We ran HISS on the point defect Pt_Au (site 1 of 3) in La2Au4Al3Si (P-4m2) (1 in 16) and found that its density of states within about 0.4 eV of the Fermi level is 0.387 states/eV per atom.

We ran WC on Zr3Ti2Ag (P4/mmm) and found that its density of states within about 0.4 eV of the Fermi level is 1.118 states/eV per atom.

We ran DFT (PBEsol) on infinite-layer CaFeO2 (P4/mmm) and found that its density of states within about 0.4 eV of the Fermi level is 0.625 states/eV per atom, its spin polarisation near the Fermi level is -98.00 %, its largest spin moment on one atom is 3.541 μB and its energy of mixing from CaO and FeO in the Fm-3m structure is 126.4 meV/atom.

We ran WC on Sr2TaRuO6 (Fm-3m) and found that its density of states within about 0.4 eV of the Fermi level is 0.373 states/eV per atom, its spin polarisation near the Fermi level is -35.34 % and its largest spin moment on one atom is 0.642 μB.

When the point defect Ge_In (next to 2 N) in In4N3As (Pmm2) (1 in 16) is calculated with r2SCAN+SOC, the density of states within about 0.4 eV of the Fermi level is 0.077 states/eV per atom.

When the neutral point defect Al_Ti in TiCu2Al (P2/m) (36-atom cell) is calculated with DFT (PBEsol), the density of states within about 0.4 eV of the Fermi level is 0.739 states/eV per atom.

When the neutral point defect V_Ag (next to 5 Ag, 2 Sc and 3 Y) in YScAg4 (Cmmm) (36-atom cell) is calculated with DFT (PBEsol), the density of states within about 0.4 eV of the Fermi level is 0.452 states/eV per atom.

We ran HSE06 hybrid DFT on Zr4Sb2AsP (P-3m1) and found that its density of states within about 0.4 eV of the Fermi level is 0.247 states/eV per atom.

When Hf3ZrNb2N6 (P-6m2) is calculated with HISS, the density of states within about 0.4 eV of the Fermi level is 0.261 states/eV per atom.

When the neutral point defect V_Y in CaY2Ag6 (P6/mmm) (27-atom cell) is calculated with OFR2, the density of states within about 0.4 eV of the Fermi level is 0.542 states/eV per atom.

When ordered CSi0.5Ge2.5 (Pm) is calculated with DFT (PBEsol), the density of states within about 0.4 eV of the Fermi level is 0.080 states/eV per atom and the energy of mixing from CSi3 and CGe3 in the Pmmn structure is 3.105 meV/atom.

We ran TM on Sc2Ir (Fd-3m) and found that its density of states within about 0.4 eV of the Fermi level is 0.802 states/eV per atom.